DFT results

Task: estimate the HISS result for the (101) surface of PdNiSn4 (P4/mmm) (7.3 Å film) (remark: doubtful).
Answer: work function Φ 4.61 eV

Q: What does DFT-HSE06 give for the Va_Al⁰ defect (12-fold site) in BaPt₄Al₆ (P6̄m2) (supercell of 33 atoms)?
A: The D(E) averaged from about 0.4 eV below to about 0.4 eV above E_F is 0.323 states/eV per atom.